* SiGe5Sb8 [No. 9]: r2SCAN+D3(BJ)-ATM mean atomic volume 30.7 A^3/atom
* Mg2La3Zn [No. 65]: optB88-vdW electronic DOS in a window of about ±0.2 eV centered on the Fermi energy 1.032 states/eV per atom